Computed values

Task: estimate the r2SCAN meta-GGA result for Cu8CaAs4 (I4/m).
Answer: length of lattice vector a 10.27 angstrom and c 3.832 angstrom

Q: What does r2SCAN meta-GGA give for the (110) facet of CuPt2W (P4/mmm) (3.9 Å film)?
A: The surface energy σ is 2.4 J m⁻².

Task: estimate the HSE06 hybrid DFT result for a neutral native Au interstitial in Ga2Ag3Au8 (Cmmm) (26-atom cell).
Answer: density of electronic states g(E) within roughly 0.4 eV on either side of the Fermi level 0.262 states/eV per atom

Q: What does HSE06 hybrid DFT give for a neutral Zn-on-Hg antisite (site 1 of 2) in ZnHgCdTe3 (P3m1) (36-atom cell)?
A: The mean radial displacement of the defect's first coordination shell (positive outward) is -0.134 angstrom and the maximum host-atom displacement is 0.149 angstrom.

Q: What does rVV10 give for a 2D slab of Mo2Se3Te (C2/m) (1 layer) (remark: doubtful)?
A: The ionization potential (IP) is 5.5 eV.

Q: What does HSE06 hybrid DFT give for a neutral missing Sb atom (6-fold site) in Pd6BaSb4 (P-6m2) (33-atom cell, from the pure elements) (remark: doubtful: it includes the strain energy of another functional's geometry)?
A: The formation energy E_f is 1.4 eV.

Task: estimate the r2SCAN meta-GGA result for the (001) surface of Ge2Si5 (C2/m) (17.6 Å film, hydrogen-capped).
Answer: ionization potential (IP) 4.6 eV

Q: What does r2SCAN meta-GGA give for the (100) facet of AlFeLa2O6 (I4/m) (10.8 Å film) (remark: not the ground state)?
A: The magnetic moment per atom is 0.5 μB per atom.

Q: What does HSE06 hybrid DFT give for Ga2CuAuO4 (P-6m2)?
A: The computed smallest valence-to-conduction band gap at the same k-point is 2.884 eV.

Task: estimate the optPBE-vdW result for Cu4Pt6WMo (I4/mmm).
Answer: ΔH_f -0.2 eV/atom

Task: estimate the r2SCAN meta-GGA result for the (100) facet of AlAuTa2 (I4/mmm) (7.8 Å film).
Answer: computed E_gap 0.0 eV

Q: What does SOGGA give for a neutral missing Ge atom (next to 5 Mo and 5 W) in Mo5W5Ge6 (P1) (32-atom cell)?
A: The density of electronic states g(E) within roughly 0.4 eV on either side of the Fermi level is 0.601 states/eV per atom.

Task: estimate the r2SCAN meta-GGA result for a substitutional Pt impurity at the Mg site in wurtz-stannite Cu2MgSiS4 (1 in 4).
Answer: length of lattice vector a 7.547 angstrom, lattice parameter b 6.299 angstrom, c 6.190 angstrom, mean distance between the dopant and its 4 nearest neighbours 2.387 angstrom and change in average atomic volume -0.933 %

Q: What does r2SCAN meta-GGA give for a neutral Sn-on-Cu antisite (site 1 of 3) in Sn2CuAu (P1) (24-atom cell)?
A: The mean radial displacement of the defect's first coordination shell (positive outward) is 0.174 angstrom and the maximum host-atom displacement is 0.241 angstrom.

Q: What does AM05 give for a substitutional Cd impurity at the Ge site in kesterite CZGS (1 in 4) (remark: doubtful: the moment doesn't fit the electron count, so bands are partly filled on this k-mesh)?
A: The total magnetization of the cell is 0.588 Bohr magnetons and the max. atomic spin moment m_s is 0.038 Bohr magnetons.

Task: estimate the DFT (PBEsol) result for the (100) facet of Ag2SrSbAs (P4/nmm) (11.5 Å film).
Answer: surface energy σ 0.7 J m⁻²